Computed values

Compound & Case & Theory & Remark & Result \\
\hline
aniline adsorbed on bare cubic TaN(100), distorted & coverage 0.65 per nm², intact & r2SCAN+rVV10 & the thin slab distorts; the surface is metastable, as it has a lower form & Q_Bader(adsorbate), net -0.94 e; adsorbate-induced work function change -0.23 eV \\
gas-phase formation of NbBr4Cl and AlBrCl2 from NbBr5 and AlCl3 via ligand exchange & - & collision-limit rate theory on r2SCAN-D4//ωB97X-D3(BJ) & not checked against measurements; no saddle was found, and the real rate may be far lower & upper-bound log₁₀[k_∞(100 °C)/(cm³ molec⁻¹ s⁻¹)] -9.7; upper-bound log₁₀[k_∞(200 °C)/(cm³ molec⁻¹ s⁻¹)] -9.7; upper-bound log₁₀[k_∞(300 °C)/(cm³ molec⁻¹ s⁻¹)] -9.6; upper-bound log₁₀[k_∞(400 °C)/(cm³ molec⁻¹ s⁻¹)] -9.6 \\
an isolated pair of neutral Ru and Ba atoms & lowest electronic state found, spin-unrestricted & scalar-relativistic r2SCAN & spin-contaminated, so the true ground state's may differ & difference between the numbers of majority- and minority-spin electrons at 0.7 Å 0.00; difference between the numbers of majority- and minority-spin electrons at 0.9 Å 0.00 \\
(Pb, F) co-doped rutile TiO2 with 1 Pb replacing Ti and 2 F replacing O in 8 formula units & lowest-energy configuration found, relaxed at zero stress, space group Imm2, ideal rutile axes a ≤ b, single domain, clamped, 0 K & GGA-PBEsol & the same calculation in r2SCAN+rVV10 missed its lab check; undoped rutile TiO2 comes out much too soft & mean static relative permittivity 36.4; static relative permittivity along the a axis 36.5; static dielectric tensor component ε_bb 36.5; c-axis static κ 36.3 \\
amorphous multicomponent oxide with In, Ga and Zn cations in a mole ratio of 2:1:1 & O atom (neighbours Zn at 1.96 Å (which has 4 O), In at 2.10 Å (6 O), In at 2.12 Å (5 O), In at 2.30 Å (6 O)), pristine, quenched model 4, 1 eV broadening, energies calibrated against the measured ZnO peak & LAK with a full core hole on r2SCAN geometries & such values missed their lab check; a learned potential made the glass & oxygen K-edge photoabsorption onset (defined by σ reaching 0.25 Mb) 531.86 eV; spectral centroid E_c of the oxygen K-edge absorption in the range 528 to 548 eV 538.57 eV; photon energy of the 1st of 2 absorption maxima at the oxygen K edge 533.3 eV; O K-edge NEXAFS peak energy (2nd peak out of 2) 537.5 eV \\
low-density amorphous InGaZnO4 (5.24 g/cm³) & 24 Zn atoms, pristine structure from quench run 6 & r²SCAN & such values missed their lab check; a learned potential made the glass & mean abs(C_Q) of Zn-67 over all sites 27.6 MHz; average magnitude of C_Q(⁶⁷Zn) for the 3 Zn atoms bonded to 3 O 49.9 MHz; average magnitude of C_Q(⁶⁷Zn) for the 18 Zn atoms bonded to 4 O 25.3 MHz; average magnitude of C_Q(⁶⁷Zn) for the 3 Zn atoms bonded to 5 O 18.6 MHz \\
Ni substituting for Si at the (011) twin boundary in C54 TiSi2 & one solute atom per 1.13 nm², with a the shortest axis and c the longest & r²SCAN & not checked against measurements; the fracture surfaces are metastable & Rice-Wang ΔW_sep per solute, most favorable free-surface site on either side of the fracture (< 0 embrittling) -0.67 eV; change in ideal work of separation per area, solute in its most stable free-surface site on either side -0.09 J m-2; segregation energy at the free surface for the solute in its preferred site on either fracture surface, zero at a substitutional site in bulk TiSi2 (negative = segregates) -1.22 eV \\
dissociative ionization of gaseous Mn(CO) by electron impact yielding Mn⁺ + CO + 2 e⁻ & - & B2GP-PLYP-D3(BJ)//ωB97X-D3(BJ) & not checked against measurements & thermodynamic energy threshold E_thr at 0 K 7.37 eV \\